DFT results

compound  space group  case  method  remark  result
CaInGe  P63/mmc  -  DFT (PBEsol)  -  volume 23 Å³ per atom
AlVPd2  P4/mmm  -  hybrid DFT (HSE06)  -  average DOS within approximately ±0.2 eV of the Fermi level 0.565 states/eV per atom; mean magnitude of the group velocity on the Fermi surface 4.357 10⁵ m/s
GeSb2S4  R-3m  -1% biaxial strain in the (0001) plane  r²SCAN+rVV10  -  length of lattice vector a 3.826 Å; lattice constant c 37.62 Å; density 4.641 g/cm^3; mean distance to the closest neighbouring atom 2.663 Å; shortest Ge–X distance (X in the first shell) 2.690 Å; maximum distance from Ge to its first-shell neighbors 2.690 Å
MnAu5  P-62m  +6.75% shear strain between [0001] and [1-100]  DFT (r2SCAN)  -  net magnetic moment μ 0.8 μB per atom
Pt$_2$W  Immm, orthorhombic  under uniaxial strain of -0.75% in the [100] direction  hybrid DFT (HSE06)  without LO-TO splitting  top zone-centre optical mode 194 cm⁻¹
AlTa  Cmmm, orthorhombic  -  PET-OMAD-S (machine-learned potential)  doubtful  incompressibility 159 GPa
BIr$_4$Mg$_2$Sc$_2$  I4/mmm, tetragonal  -  DFT (PBEsol)  -  C33 238.4 GPa; C44 31.17 GPa; ν$_H$ 0.348; v$_L$ (polycrystal) 4.572 km/s; isotropic aggregate V$_S$ 2.206 km/s; θ$_D$ from the mean sound velocity 299.9 K
InNbTi$_2$  Fm$\bar{3}$m, cubic  -  WC+SOC  -  calculated bandgap energy 0.0 eV